formula & space group & system & method & remark & result \\
\hline
amorphous In-Ga-O with In:Ga = 1:2 & - & O atom (bonded to 1 In and 3 Ga; 3.93 Å from the defect) at interstitial H (charge +1; as a hydroxyl; nearest metals Ga at 2.5 Å, Ga at 2.6 Å, In at 2.7 Å, Ga at 2.7 Å and In at 2.9 Å) & r2SCAN meta-GGA & not checked against measurements; a learned potential made the glass; includes a lasting rearrangement of the glass; without the cell's charged background, about 0.2 eV higher per unit of positive charge; with the core hole its sign may differ & initial-state O 1s binding-energy shift (relative to its element's mean in the defect-free film) 0.61 eV; initial-state O 1s binding-energy shift (relative to the same atom without the defect) 0.03 eV \\
orthorhombic Ni2 P1 Sn1 & No. 62 & crystal structure from r²SCAN, cell edges b, c, a in order of increasing length & HSE06 hybrid DFT & - & ballistic conductance per area (across the (001) plane) 0.345 ×10¹⁵ S/m²; ballistic conductance per area (across the (100) plane) 0.397 ×10¹⁵ S/m²; ballistic conductance per area (across the (010) plane) 0.614 ×10¹⁵ S/m²; ballistic conductance per area (across the (110) plane) 0.624 ×10¹⁵ S/m²; ballistic conductance per area (across the (101) plane) 0.358 ×10¹⁵ S/m²; ballistic conductance per area (across the (011) plane) 0.572 ×10¹⁵ S/m² \\
gas-phase dissociative ionization e⁻ + MoO2Cl2(NHMe2) → MoO2Cl2 + HNMe2⁺ + 2 e⁻ & - & - & r2SCAN-D4//ωB97X-D3(BJ) & not checked against measurements & thermochemical threshold energy at 0 K 8.85 eV \\
monoclinic ZrO2 & No. 14 & substitutional Ru impurity at the Zr site, lowest-energy configuration for each charge state & DD-r2SCAN & the supercell may bias an open shell's anisotropy; not checked against measurements & lowest principal value of the elastic dipole (positive if it expands the crystal) (charge 0) -10.7 eV; middle principal value of the elastic dipole (positive if it expands the crystal) (charge 0) -2.3 eV; highest principal value of the elastic dipole (positive if it expands the crystal) (charge 0) 1.5 eV \\
the aqueous cleavage of the Hf-N bond of Hf(OH)3-NHHf(OH)3 (a cluster model of the oxidised surface of a nitride of Hf) by HF2⁻ & - & 3 further explicit waters, etchant at 1 mol/L, a path on which the metal first binds the new group & r2SCAN-D4/SMD//B3LYP-D4 & this method missed its lab check; includes the metal's uptake of water; the metal may hold too few waters; forms with a further bridge, which can be much lower, were left out & Gibbs energy of the reactant complex relative to the separated reactants (25 °C) -151.7 kJ/mol; Gibbs energy of the first transition state relative to the separated reactants (Hf-F forms, 25 °C) -135.1 kJ/mol; Gibbs energy of the intermediate relative to the separated reactants (with the bond whole and a new group other than water on the metal, 25 °C) -197.2 kJ/mol; Gibbs energy of the second transition state relative to the separated reactants (Hf-N breaks, 25 °C) -147.6 kJ/mol; Gibbs energy of the product complex relative to the separated reactants (25 °C) -262.3 kJ/mol \\
gaseous Nb(NMe2)4 & - & name: tetrakis(dimethylamido)niobium & ωB97M-V without VV10//ωB97X-D3(BJ) & - & dipole moment 0.00 D \\
CH2OH/TiN(100) with mixed N/Ti termination & - & - & rev-vdW-DF2 & - & shortest bond from adsorbate C to surface Ti 2.25 Å; shortest bond from adsorbate O to surface Ti 2.22 Å; C-H bond length within the adsorbate 1.10 Å; C-O bond length within the adsorbate 1.50 Å; O-H bond length within the adsorbate 0.97 Å \\
ligand exchange [Au(CH4N2S)(H2O)]⁺ + CH4N2S → [Au(CH4N2S)2]⁺ + H2O in water & - & ligand, in any protonation state: thiourea & ωB97M-V/C-PCM//B3LYP-D4 with no outer waters & the same calculation in ωB97M-V/SMD missed its lab check & log10 of the binding constant at 25 °C 12.7 \\